| compound | space group | measured | theory | static ε_r |
|---|---|---|---|---|
| rock-salt rubidium bromide | Fm-3m, cubic | static permittivity 4.83 (300 K) | B3LYP | 5.5 |